First-principles data

crystal & symmetry & case & method & remark & mean electron mass [electron masses] \\
\hline
ScBa2NbO6 & P4/mmm & +3% biaxial strain in the (001) plane & DFT (PBEsol) & doubtful & 0.46 \\
copper antimony disulfide (CuSbS$_{2}$) & Pnma, no. 62 & +3.6% shear deformation between [100] and [001] & DFT (PBEsol) & - & 0.62 \\
Ba$_{4}$InNbO$_{8}$ & C2/m, no. 12 & at 12 gigapascals & GLLB-SC & doubtful & 1.93 \\
Sr$_{3}$ZrTi$_{2}$O$_{9}$ & P4/mmm, no. 123 & - & DFT (PBEsol) & - & 0.61 \\
Ti$_{2}$N$_{2}$ClBr & Pmm2, no. 25 & - & DFT (LDA) & - & 0.26 \\
Al3PAs2 & I-4m2 & - & WC & doubtful & 0.32 \\
K$_{3}$Sb$_{2}$Cl$_{9}$ & P321, no. 150 & biaxial ε$_{∥}$ = +1.5%, (0001) plane & DFT (PBEsol) & - & 0.90 \\
SnMgSeTe & P3m1, no. 156 & - & RPBE & doubtful & 0.20 \\
GeSiO$_{4}$ & P2$_{1}$/c, no. 14 & uniaxial [010] strain of +1%, laterally clamped & PW91 & doubtful: the differences between the cells may be largely numerical noise or rounding & 0.36 \\
ZrSiC$_{2}$ & R3m, no. 160 & - & DFT (PBE) & - & 0.49 \\
GeCSi$_{2}$O$_{8}$ & C2, no. 5 & - & DFT (PBE) & - & 0.63 \\
w-boron nitride & P6$_{3}$mc, no. 186 & [1$\bar{1}$00] axis strained uniaxially by -2.4% & DFT (PBE) & - & 0.42 \\
CaCo2S4 & Fd-3m & - & DFT (r2SCAN) & - & 0.60 \\
Sn$_{5}$S$_{3}$Se$_{2}$ & Imm2, no. 44 & in the Pb$_{5}$S$_{3}$Se$_{2}$ lattice & DFT (PBE) & doubtful: the gap is so narrow that the bands may be inverted & 0.15 \\
B$_{3}$P$_{2}$N & Cmc2$_{1}$, no. 36 & - & DFT (r2SCAN) & doubtful & 0.40 \\
GeSi$_{5}$N$_{8}$ & I$\bar{4}$, no. 82 & - & DFT (LDA) & doubtful & 0.61 \\
MgGa2S2Se2 & C2 & +2.25% biaxial strain in the (001) plane, other dimensions held & DFT (PBEsol) & - & 0.21 \\
HfGe$_{2}$Si$_{3}$N$_{8}$ & Pm, no. 6 & - & DFT (PBEsol) & - & 0.41 \\
Y$_{2}$GaAl$_{3}$N$_{6}$ & Cm, no. 8 & - & DFT (PBE) & - & 0.26 \\
WMoO$_{6}$ & C2/m, no. 12 & - & DFT (PBEsol) & doubtful: the gap is so narrow that the bands may be inverted & 0.23 \\
Li2H6SeSO10 & P1 & +1.6% biaxial strain in the (010) plane & r2SCAN+D3(BJ)-ATM & doubtful: this method may have relaxed the cell to another structure than the given one & 0.83 \\
CdZnSSe & R3m, no. 160 & - & WC & - & 0.10 \\
NaLiTa$_{2}$O$_{6}$ & Cmmm, no. 65 & - & DFT (PBEsol) & - & 0.42 \\
Sr$_{2}$HfTiO$_{6}$ & I4/m, no. 87 & - & DFT (r2SCAN) & doubtful & 0.82 \\